Calculated properties

AlZn₂Rh₄Hf (space group P4/mmm); PET-MAD-S 1.6 (machine-learned potential); arithmetic mean of the Voigt and Reuss shear moduli 89.16 GPa; E_VRH 229.9 GPa; elastic modulus C11 296.9 GPa; elastic modulus C12 97.38 GPa; elastic modulus C13 142.4 GPa; elastic modulus C33 278.6 GPa
SnNiAuIn (space group P3m1); MACE-MPA-0 (machine-learned potential); arithmetic mean of the Voigt and Reuss shear moduli 30.34 GPa; E_VRH 81.15 GPa; elastic modulus C11 113.1 GPa; elastic modulus C12 67.05 GPa; elastic modulus C13 57.84 GPa; elastic modulus C33 162.7 GPa
WV₄Ti (space group F4̄3m); SevenNet-l3i5 (machine-learned potential); arithmetic mean of the Voigt and Reuss shear moduli 44.94 GPa; E_VRH 124.7 GPa; elastic modulus C11 244.7 GPa; elastic modulus C12 153.4 GPa; elastic modulus C44 44.47 GPa; ν (Hill average) 0.387
InAlBP3 (space group Pmn21); PET-OMAD-S (machine-learned potential); arithmetic mean of the Voigt and Reuss shear moduli 49.23 GPa; E_VRH 124.8 GPa; ν (Hill average) 0.267; empirical-model Hv 7.434 GPa; speed of sound (longitudinal, polycrystalline) 6.472 km s⁻¹; transverse wave speed c_T in a polycrystalline solid 3.647 km s⁻¹
InLiNa₂Br₄Cl₂ (space group P1); PET-MAD-S 1.6 (machine-learned potential); arithmetic mean of the Voigt and Reuss shear moduli 7.96 GPa; E_VRH 20.20 GPa; maximum zone-centre vibrational frequency of the computational cell 257.6 cm-1; E_mix (ref. Na₂LiInBr₆ and Na₂LiInCl₆, both R3) -0.559 meV/atom; ν (Hill average) 0.269; speed of sound (longitudinal, polycrystalline) 2.754 km s⁻¹
AuScLa₂ (space group P4mm); PET-OMat-S (machine-learned potential); arithmetic mean of the Voigt and Reuss shear moduli 19.06 GPa; E_VRH 49.08 GPa; elastic modulus C11 68.64 GPa; elastic modulus C12 26.48 GPa; elastic modulus C13 31.49 GPa; elastic modulus C33 40.57 GPa
Bi5SbWO12 (space group P1); MACE-MPA-0 (machine-learned potential); arithmetic mean of the Voigt and Reuss shear moduli 26.85 GPa; E_VRH 71.10 GPa; maximum zone-centre vibrational frequency of the computational cell 763.2 cm-1; E_mix (ref. Bi₆WO₁₂ and Sb₆WO₁₂, both R3̄) -0.576 meV/atom; ν (Hill average) 0.324; speed of sound (longitudinal, polycrystalline) 3.478 km s⁻¹
NbTaZrSi₆ (space group P2); PET-OMAD-S (machine-learned potential); arithmetic mean of the Voigt and Reuss shear moduli 108.3 GPa; E_VRH 262.9 GPa; ν (Hill average) 0.214; speed of sound (longitudinal, polycrystalline) 6.716 km s⁻¹; transverse wave speed c_T in a polycrystalline solid 4.052 km s⁻¹; Debye temperature derived from elastic moduli 541.7 K